γ-MnS [P63mc] by WC (remark: not the ground state) → density of electronic states g(E) within roughly 0.2 eV on either side of the Fermi level 0.517 states/eV per atom, mean Fermi velocity ⟨v_F⟩ 1.872 10⁵ m/s, spin polarization near E_F -46.93 %
MoNi3Cu4 [P-4m2], on the lattice of CoNi3Cu4 by DFT-HSE06 → density of electronic states g(E) within roughly 0.2 eV on either side of the Fermi level 0.497 states/eV per atom
Mn3Sn [Pm-3m] by r²SCAN+rVV10 (remark: not the ground state) → density of electronic states g(E) within roughly 0.2 eV on either side of the Fermi level 1.069 states/eV per atom, mean Fermi velocity ⟨v_F⟩ 3.254 10⁵ m/s, spin polarization near E_F -63.33 %, largest on-site spin moment 3.700 μ_B; vs measured: Mn3Sn (phase not stated): ordered moment 3 μB (for Mn, approximate, non-collinear 120 degree order)
Mo2Si [I4/mcm] by v2-sregTM → density of electronic states g(E) within roughly 0.2 eV on either side of the Fermi level 0.743 states/eV per atom